Calculated properties

Within PBEsol on HSE06 geometries, the point defect Ni$_{Al}$ in aluminum nitride (charge 0, spin 3/2, about C3v symmetry, nucleus: Ni with 4 N at 1.93 to 1.95 Å, part of the defect and with the most spin) (remark: transition-metal guests' couplings missed their lab check; the orbital term is left out, and may be large) is found to have an axial ⁶¹Ni hyperfine coupling b (A∥ = a + 2b) of 2.23 MHz.

The (Ni$_{i}$–Zn$_{Si}$) defect complex in silicon (charge 0, spin 1, about C3v symmetry, nucleus: Ni with 1 Zn at 2.30 Å and 6 Si at 2.48 to 2.59 Å, part of the defect and with the most spin) was studied in PBEsol on HSE06 geometries (remark: transition-metal guests' couplings missed their lab check; the ground state is unsure; the orbital term is left out, and may be large), where its axial ⁶¹Ni hyperfine coupling b (A∥ = a + 2b) equals -4.93 MHz.